Q: What does DFT (r2SCAN) give for In₄Rh₂YSr (space group Amm2)?
A: The Bader partial charge averaged over Sr sites is 1.30 e, the Bader partial charge averaged over Y sites is 1.67 e, the Bader partial charge averaged over Rh sites is -1.28 e and the Bader partial charge averaged over In sites is -0.10 e.

Q: What does DFT (r2SCAN) give for Pt₃NiCo₂ (space group Cmmm)?
A: The Bader partial charge averaged over Co sites is 0.60 e, the Bader partial charge averaged over Ni sites is 0.38 e and the Bader partial charge averaged over Pt sites is -0.53 e.

Q: What does DFT (r2SCAN) give for HgRb₂CsH₅ (space group I4/mcm)?
A: The Bader partial charge averaged over Cs sites is 0.78 e, the Bader partial charge averaged over Rb sites is 0.80 e, the Bader partial charge averaged over Hg sites is 0.07 e and the Bader partial charge averaged over H sites is -0.49 e.

Q: What does DFT (r2SCAN) give for In₇ZnBa₂ (space group P-4m2)?
A: The Bader partial charge averaged over Ba sites is 1.26 e, the Bader partial charge averaged over Zn sites is -0.23 e and the Bader partial charge averaged over In sites is -0.33 e.

Task: estimate the DFT (r2SCAN) result for ordered Ba₀.₈Ca₀.₂Zn (space group P4/mmm).
Answer: Bader partial charge averaged over Ba sites 1.03 e, Bader partial charge averaged over Ca sites 1.29 e and Bader partial charge averaged over Zn sites -1.08 e

Task: estimate the DFT (r2SCAN) result for Ga₂Ti₂Hf (space group P4/mbm).
Answer: Bader partial charge averaged over Hf sites 0.65 e, Bader partial charge averaged over Ti sites 1.05 e and Bader partial charge averaged over Ga sites -1.38 e

Task: estimate the r2SCAN+U result for SrCuMg30O32 (space group P4/mmm).
Answer: Bader partial charge averaged over Sr sites 1.46 e, Bader partial charge averaged over Cu sites 1.16 e, Bader partial charge averaged over Mg sites 1.74 e and Bader partial charge averaged over O sites -1.72 e

Task: estimate the r2SCAN+rVV10 result for NpAg₂Rb₂S₄ (space group C2/m).
Answer: Bader partial charge averaged over Rb sites 0.81 e, Bader partial charge averaged over Ag sites 0.31 e, Bader partial charge averaged over Np sites 2.01 e and Bader partial charge averaged over S sites -1.06 e

Q: What does r2SCAN+U give for VAlNaCl₆ (space group P-31c)?
A: The Bader partial charge averaged over Na sites is 0.90 e, the Bader partial charge averaged over Al sites is 2.47 e, the Bader partial charge averaged over V sites is 1.45 e and the Bader partial charge averaged over Cl sites is -0.80 e.

Q: What does DFT (r2SCAN) give for GaCu₄Pt₅ (space group P4/mmm)?
A: The Bader partial charge averaged over Pt sites is -0.50 e, the Bader partial charge averaged over Cu sites is 0.40 e and the Bader partial charge averaged over Ga sites is 0.92 e.

Q: What does r2SCAN+U give for FeBaH₂P₃O₁₁ (space group P1)?
A: The Bader partial charge averaged over Ba sites is 1.73 e, the Bader partial charge averaged over Fe sites is 2.07 e, the Bader partial charge averaged over H sites is 0.67 e, the Bader partial charge averaged over P sites is 3.88 e and the Bader partial charge averaged over O sites is -1.53 e.

Task: estimate the DFT (r2SCAN) result for Sn₅Ga (space group Cmmm).
Answer: Bader partial charge averaged over Ga sites -0.04 e and Bader partial charge averaged over Sn sites 0.01 e

Task: estimate the DFT (r2SCAN) result for InZnPt₂ (space group P4/mmm).
Answer: Bader partial charge averaged over Pt sites -0.77 e, Bader partial charge averaged over Zn sites 0.67 e and Bader partial charge averaged over In sites 0.86 e

Task: estimate the DFT (r2SCAN) result for Zn₂IrCa₂ (space group C2/m).
Answer: Bader partial charge averaged over Ca sites 1.35 e, Bader partial charge averaged over Ir sites -1.78 e and Bader partial charge averaged over Zn sites -0.46 e

Q: What does DFT (r2SCAN) give for Y2V4Al3C3 (space group C2/c)?
A: The Bader partial charge averaged over Y sites is 1.63 e, the Bader partial charge averaged over V sites is 1.10 e, the Bader partial charge averaged over Al sites is -0.70 e and the Bader partial charge averaged over C sites is -1.86 e.

Task: estimate the DFT (r2SCAN) result for Al₄Au₃Y₂Si (space group P-4m2).
Answer: Bader partial charge averaged over Y sites 1.74 e, Bader partial charge averaged over Au sites -2.95 e, Bader partial charge averaged over Al sites 1.70 e and Bader partial charge averaged over Si sites -1.42 e